Calculated properties

Task: estimate the r²SCAN ΔSCF on r²SCAN+rVV10 geometries result for a Si atom (in H2ISi; bonded to 2 H and I, and to Cl of the surface) of reacted SiH2I2 (split into ClH2ISi (with Cl from the slab, with no bond to the surface) and I (on Si)) on Si(100)-(2×1):Cl with Cl–Si–Si–Cl dimers (0.85 nm⁻² coverage) (remark: its lab check passed, but had no case like this; other products may be lower).
Answer: Si 2p3/2 BE (vs. E_vac of the adsorbate-free surface, one-point calibration to experiment) 107.57 eV, Si 2p3/2 binding energy shift relative to the substrate peak 2.65 eV, initial-state contribution to the substrate-referenced silicon 2p3/2 binding-energy shift 0.78 eV and Si 2p3/2 XPS shift due to final-state effects, measured from the substrate's own peak 1.87 eV

Task: estimate the RPBE ΔSCF on r²SCAN+rVV10 geometries result for a surface Si atom (bonded to 4 Ni and Si, and to O of the adsorbate; level with the adsorbate-free surface's top heavy atom) beside intact adsorbed MeOH on clean NiSi(010) (Pnma setting, b the shortest axis) (0.89 nm⁻² coverage) (remark: its lab check passed, but had no case like this; the thin slab distorts; the surface is metastable, as it has a lower form).
Answer: Si 2p3/2 binding energy (referenced to the Fermi level, calibrated to one measured line) 100.08 eV and Si 2p3/2 binding energy shift relative to the substrate peak 0.41 eV

Q: What does HSE06 ΔSCF on r²SCAN+rVV10 geometries give for a Si atom (in C2H6ClSi; bonded to 2 C and Cl, and to O of the surface) of the adsorbed product of the step O-H* + SiMe3Cl → O-SiMe2Cl* + CH4 on amorphous SiO2 surface with OH at an areal density of 4.1 nm⁻² (0.69 nm⁻² coverage) (remark: its lab check passed, but had no case like this; one small patch, and a learned potential made the glass; the surface is metastable, as it has a lower form; the product may have lower forms)?
A: The Si 2p3/2 BE (vs. E_vac of the adsorbate-free surface, one-point calibration to experiment) is 107.88 eV and the Si 2p3/2 binding energy shift relative to the substrate peak is -1.03 eV.

Task: estimate the HSE06 ΔSCF on r²SCAN+rVV10 geometries result for a surface Si atom (bonded to 3 N, and to O of the adsorbate; 1.5 Å below the adsorbate-free surface's top heavy atom) beside reacted O3 (split into O2 (on Si) and H2NO (with NH2 from the slab, with no bond to the surface)) on β-Si3N4 (0001) facet functionalized with NH2 at 6.0/nm² and NH at 6.0/nm² (0.67 nm⁻² coverage) (remark: its lab check passed, but had no case like this; other products may be lower).
Answer: Si 2p3/2 BE (vs. E_vac of the adsorbate-free surface, one-point calibration to experiment) 105.09 eV and Si 2p3/2 binding energy shift relative to the substrate peak 0.41 eV

Task: estimate the RPBE ΔSCF on r²SCAN+rVV10 geometries result for a Si atom (in H7NSi3; bonded to 3 H and N, and to Ti of the surface) of reacted trisilylamine (split into H8NSi3 (on Si and Ti) and H (on Si and Ti)) on bare C54-TiSi2(001) (coverage 0.64 per nm²) (remark: its lab check passed, but had no case like this; the thin slab distorts; the surface is metastable, as it has a lower form; other products may be lower).
Answer: Si 2p3/2 binding energy (referenced to the Fermi level, calibrated to one measured line) 101.25 eV and Si 2p3/2 binding energy shift relative to the substrate peak 2.17 eV

Q: What does RPBE ΔSCF on r²SCAN+rVV10 geometries give for a surface Si atom (bonded to 3 Co and Si, and to N of the adsorbate; level with the adsorbate-free surface's top heavy atom; one of 2 alike) beside intact adsorbed SiMe2(NMe2)2 on clean CoSi2(111) with the surface stacking sequence Si/Co/Si (0.91 nm⁻² coverage) (remark: its lab check passed, but had no case like this)?
A: The Si 2p3/2 binding energy (referenced to the Fermi level, calibrated to one measured line) is 99.44 eV and the Si 2p3/2 binding energy shift relative to the substrate peak is -0.06 eV.

Task: estimate the r²SCAN ΔSCF on r²SCAN+rVV10 geometries result for a Si atom (in SiH; bonded to H, and to 3 Ru of the surface) of reacted SiH3 (split into SiH (on Ru) and 2 × H (on Ru)) on clean Ru(0001) surface (0.99 nm⁻² coverage) (remark: its lab check passed, but had no case like this; other products may be lower).
Answer: Si 2p3/2 binding energy (referenced to the Fermi level, calibrated to one measured line) 98.82 eV